Q: What does PET-MAD-S 1.6 (machine-learned potential) give for a sheet of Mo3SeS2Te3 (remark: doubtful: the cell and its end members may not have kept one structure)?
A: The enthalpy of mixing from the two-dimensional end members MoSeTe and MoSTe of the same structure type is -5.397 meV atom⁻¹.

Q: What does DFT-PBEsol give for a sheet of Mo3Se2STe3 (remark: doubtful: the cell and its end members may not have kept one structure)?
A: The enthalpy of mixing from the two-dimensional end members MoSeTe and MoSTe of the same structure type is -3.132 meV atom⁻¹.

Q: What does hybrid DFT (HSE06) give for a sheet of Mo4Se3STe4 (remark: doubtful: it includes the strain energy of another functional's geometry)?
A: The enthalpy of mixing from the two-dimensional end members MoSeTe and MoSTe of the same structure type is -1.938 meV atom⁻¹.

Task: estimate the PET-OMat-S (machine-learned potential) result for a sheet of Mo4SeS3Te4 (remark: doubtful: the cell and its end members may not have kept one structure).
Answer: enthalpy of mixing from the two-dimensional end members MoSeTe and MoSTe of the same structure type -1.263 meV atom⁻¹

Q: What does r2SCAN+rVV10 give for a sheet of Mo2SeSTe2 (remark: doubtful: the cell and its end members may not have kept one structure)?
A: The enthalpy of mixing from the two-dimensional end members MoSeTe and MoSTe of the same structure type is -2.741 meV atom⁻¹.